compound  space group  case  theory  remark  result
barium hexathiohypodiphosphate (Ba₂P₂S₆)  P2₁/c, #14  S monovacancy (V_S), site multiplicity 4, Wyckoff letter e, coordinates 0.31 0.53 0.25  r²SCAN+rVV10 with HSE06 band edges  further charges may be stable  number of singly occupied orbitals in the +2 charge state 0.00; number of singly occupied orbitals in the +1 charge state 1; number of singly occupied orbitals in the 0 charge state 0.00
ZnHgMg₂Se₄  I-42m, #121  Zn monovacancy (V_Zn)  r²SCAN+rVV10 with HSE06 band edges  further charges may be stable  number of singly occupied orbitals in the +2 charge state 0.00; number of singly occupied orbitals in the 0 charge state 0.00; number of singly occupied orbitals in the -1 charge state 1; number of singly occupied orbitals in the -2 charge state 0.00
Al₂MgSiN₄  I-42m, #121  Mg antisite on the Al site (Mg_Al)  r²SCAN with HSE06 band edges  further charges may be stable  number of singly occupied orbitals in the 0 charge state 1; number of singly occupied orbitals in the -1 charge state 0.00
BaBi2B4O10  P21/c  Be on B's site, site 4e at 0.2 0.13 0.66  r²SCAN with HSE06 band edges  further charges may be stable  number of singly occupied orbitals in the 0 charge state 1; number of singly occupied orbitals in the -1 charge state 0.00
In₄HgP₄S  R3m, #160  Ni at the In position (Ni_In), Wyckoff site 3a, x = 0, y = 0, z = 0.4  r²SCAN+rVV10 with HSE06 band edges  -  number of singly occupied orbitals in the +1 charge state 2; number of singly occupied orbitals in the -1 charge state 2
RbZn₄B₃O₉  P2/c, #13  Li at the Zn position (Li_Zn), 4g site at (0.49, 0.15, 0.12)  r²SCAN with HSE06 band edges  further charges may be stable  number of singly occupied orbitals in the 0 charge state 1; number of singly occupied orbitals in the -1 charge state 0.00
NaCaSiO3(OH)  P21  N on O's site, site 2a at 0.29 0.69 0.29  r²SCAN with HSE06 band edges  -  number of singly occupied orbitals in the +2 charge state 1; number of singly occupied orbitals in the +1 charge state 0.00; number of singly occupied orbitals in the 0 charge state 1; number of singly occupied orbitals in the -1 charge state 0.00
AlMg₂CuSe₄  I-42m, #121  Mg monovacancy (V_Mg)  r²SCAN with HSE06 band edges  further charges may be stable  number of singly occupied orbitals in the 0 charge state 2; number of singly occupied orbitals in the -1 charge state 1; number of singly occupied orbitals in the -2 charge state 0.00